First-principles data

Q: What does PBE give for the (001) surface of MgO in Fm-3m (12.7 Å film)?
A: The electron affinity χ is 1.63 eV.
Experiment gives MgO (Fm-3m) an electron affinity of 1 eV.

Q: What does SevenNet-l3i5 (machine-learned potential) give for a 2D form of Mo2TeS3?
A: The enthalpy of formation is -0.71 eV per atom.

Task: estimate the HSE06+D3(BJ) result for CsLiBr2 in P4/nmm.
Answer: calculated E_gap 5.25 eV

Q: What does PBEsol give for the (110) 3C-AlN surface (film thickness 12.4 Å)?
A: The surface energy is 2.43 J/m^2.

Task: estimate the PBE result for a neutral H interstitial in GaAl5N6 in R3 (48-atom cell).
Answer: maximum displacement of a host atom from its unrelaxed position 0.507 angstrom

Task: estimate the PBE result for ScCu3 in I4/mmm.
Answer: average volume per atom 14.4 Å³/atom

Task: estimate the PBEsol result for the (100) Sc4AlN5 surface in No. 12 (film thickness 13.5 Å).
Answer: average nearest-neighbour interatomic distance 2.083 angstrom, slab thickness d between the centres of the outermost atoms 12.20 angstrom and shortest interatomic distance 1.876 angstrom

Q: What does vdW-DF-cx give for the (001) rutile HfO2 surface in No. 136 (film thickness 19.4 Å)?
A: The ionization energy is 5.77 eV.

Q: What does MACE-MPA-0 (machine-learned potential) give for the (11-20) InGaNSb surface in No. 156 (film thickness 5.8 Å)?
A: The surface energy is 0.35 J/m^2.

Q: What does PBE give for a neutral V_{Cd} center in MgCd2ZnS2O2 in No. 38 (32-site supercell)?
A: The maximum displacement of a host atom from its unrelaxed position is 0.802 angstrom.

Q: What does PBE give for the (100) KMgSb surface in No. 129 (film thickness 9.7 Å)?
A: The surface energy is 0.41 J/m^2.

Task: estimate the PBE result for BaPd2As2 in P2/m.
Answer: electronic DOS in a window of about ±0.4 eV centered on the Fermi energy 0.455 states/eV per atom

Task: estimate the PBEsol result for the (010) CdZnO2 surface in No. 31 (film thickness 18.3 Å).
Answer: calculated E_gap 0.00 eV

Task: estimate the AM05 result for TaNbW2Si8 in No. 2.
Answer: electronic DOS in a window of about ±0.4 eV centered on the Fermi energy 0.250 states/eV per atom

Q: What does PBE give for the (110) TiPtSi surface in No. 216 (film thickness 4.2 Å)?
A: The average nearest-neighbour interatomic distance is 2.435 angstrom, the slab thickness d between the centres of the outermost atoms is 1.970 angstrom and the shortest interatomic distance is 2.414 angstrom.

Task: estimate the MACE-MPA-0 (machine-learned potential) result for NbSi3C4 in No. 156.
Answer: arithmetic mean of the Voigt and Reuss shear moduli 92.58 GPa, Hill Young's modulus EH 235.3 GPa, C11 321.5 GPa, C12 110.7 GPa, C13 88.51 GPa and C33 321.6 GPa

Q: What does PBEsol give for a (10-10) thin film of TaMo3N4 (with a thickness of about 7 Å)?
A: The lattice parameter a is 2.846 angstrom, the b lattice parameter is 11.41 angstrom, the average nearest-neighbour interatomic distance is 2.112 angstrom and the vertical height h between the lowest and highest atoms is 6.342 angstrom.

Task: estimate the PBEsol result for Cd7Ag in No. 225.
Answer: electronic DOS in a window of about ±0.4 eV centered on the Fermi energy 0.359 states/eV per atom and highest Gamma-point phonon wavenumber of the calculated cell 144.0 cm^-1

Q: What does LDA (VWN) give for the (110) β-Sn surface (film thickness 6.2 Å) (remark: doubtful: it includes the strain energy of another functional's geometry)?
A: The surface energy is 0.80 J/m^2.
Measurements on Sn (I41/amd) find a mean surface energy of 0.68 J/m² (solid at melting point).

Q: What does PBE give for a P_{Sn} center in Sn3SiC4 in No. 215 (1-in-12 replacement) (remark: doubtful)?
A: The substitution energy is 0.35 eV.

Q: What does optB88-vdW give for the (10-10) surface of HfRe2 in P63/mmc (4.5 Å film)?
A: The electronic DOS in a window of about ±0.2 eV centered on the Fermi energy is 1.496 states/eV per atom.

Task: estimate the PBE result for a neutral Cl_{C} center in BaHfCCl in No. 160 (28-site supercell).
Answer: average outward displacement of the defect's nearest neighbors 0.360 angstrom and maximum displacement of a host atom from its unrelaxed position 0.360 angstrom

Q: What does r²SCAN give for Ti2CN in R-3m?
A: The lattice parameter a is 3.031 angstrom and the c-axis lattice parameter is 29.71 angstrom.

Task: estimate the LDA result for a 2D form of As2Se3 in No. 12 (2 monolayers).
Answer: ionization energy 5.39 eV